Calculated properties

- FeMn3Al4 (P4/mmm): SCAN (remark: doubtful: it includes the strain energy of another functional's geometry) formation energy -0.34 eV/atom
- BaMg₂Sb₂ (No. 15): HSE06 hybrid DFT (remark: doubtful: it includes the strain energy of another functional's geometry) formation energy -0.83 eV/atom
- TiNiSi₄ (No. 166): r2SCAN meta-GGA formation energy -0.34 eV/atom
- Hg4CdS3Se2 (I4mm): vdW-DF-cx formation energy -0.47 eV/atom
- CsSnGaF₆ (No. 1): HSE06 hybrid DFT formation energy -2.67 eV/atom
- Mg4ClF7 (Pm): r2SCAN meta-GGA formation energy -3.49 eV/atom
- WMoVCrC₂ (No. 99): DFT (PBEsol) formation energy -0.12 eV/atom
- WMo₂O₈ (No. 164): HSE06 hybrid DFT (remark: doubtful: it includes the strain energy of another functional's geometry) formation energy -1.86 eV/atom
- ordered Hf₀.₅Zr₀.₂₅Ti₀.₂₅N (No. 156): SCAN (remark: doubtful: it includes the strain energy of another functional's geometry) formation energy -1.90 eV/atom
- C₂Br₄S₂ (No. 14): PET-MAD-S 1.6+D3(BJ) (machine-learned potential) (remark: doubtful: it relaxed to a cell whose proportions differ from the given one's by over 8%) formation energy 0.11 eV/atom
- V₃CN₂ (No. 46): BEEF-vdW (remark: doubtful: it includes the strain energy of another functional's geometry) formation energy -0.64 eV/atom
- TaV₂C₃ (No. 129): DFT (PBEsol) formation energy -0.53 eV/atom
- La2C (P-3m1): r2SCAN meta-GGA formation energy -0.27 eV/atom
- LaMg (No. 63): r2SCAN meta-GGA formation energy 0.06 eV/atom [measured: LaMg (Pm-3m): formation enthalpy -0.124 eV/atom (298 K)]
- AuAl2S3I (Cm): DFT (PBEsol) formation energy -0.75 eV/atom
- Ag2HgSnS4 (I-42m): r²SCAN+D3(BJ)-ATM formation energy -0.36 eV/atom
- Ta₂ZrC₃ (No. 71): DFT (PBEsol) formation energy -0.79 eV/atom
- Li₂NaZnF₆ (No. 225): r²SCAN+SOC formation energy -2.34 eV/atom
- CaLu₂Ru (No. 123): LAK formation energy -0.32 eV/atom
- TiPt₂Ga (No. 194): SevenNet-l3i5 (machine-learned potential) formation energy -0.85 eV/atom
- PbC₂Si₅ (No. 8): HSE06 hybrid DFT formation energy 0.49 eV/atom
- GaBiO₄ (No. 65): HSE06 hybrid DFT formation energy -1.17 eV/atom
- C11b Cr₂Al: r2SCAN meta-GGA formation energy 0.03 eV/atom [measured: formation enthalpy -32.7 kJ/mol, or -0.113 eV/atom (C11)]
- KNaLiVS₄ (No. 82): SevenNet-l3i5 (machine-learned potential) formation energy -1.11 eV/atom